We ran r²SCAN ΔSCF on r²SCAN+rVV10 geometries on a surface Si atom (bonded to 3 Si, and to I of the adsorbate; 0.5 Å below the adsorbate-free surface's top heavy atom) beside intact adsorbed SiH2I2 on clean Si(100)-p(2×2) with buckled dimers (surface coverage 0.85 nm⁻²) (remark: its lab check passed, but had no case like this; at best metastable, as a reacted form is lower) and found that its Si 2p3/2 core-level binding energy (CLBE, from the surface's pre-adsorption vacuum level, aligned to one measured peak) is 104.84 eV, its silicon 2p3/2 core-electron binding energy shift (ΔCEBE) from the same level in the substrate is 0.60 eV, its initial-state contribution to the Si 2p3/2 core-level shift relative to the substrate peak is 0.70 eV and its final-state term of ΔEB(Si 2p3/2) relative to the substrate peak is -0.10 eV.
When a Si atom (in C3H9O3Si; bonded to 3 O, and to O of the surface) of the adsorbed product of the step O-H* + SiPh(OMe)3 → O-Si(OMe)3* + C6H6 on amorphous SiO2 with 4.1 OH per nm² (coverage 0.69 per nm²) is calculated with PBEsol ΔSCF on r²SCAN+rVV10 geometries (remark: its lab check passed, but had no case like this; one small patch, and a learned potential made the glass; the surface is metastable, as it has a lower form; the product may have lower forms), the Si 2p3/2 core-level binding energy (CLBE, from the surface's pre-adsorption vacuum level, aligned to one measured peak) is 108.05 eV and the silicon 2p3/2 core-electron binding energy shift (ΔCEBE) from the same level in the substrate is -0.54 eV.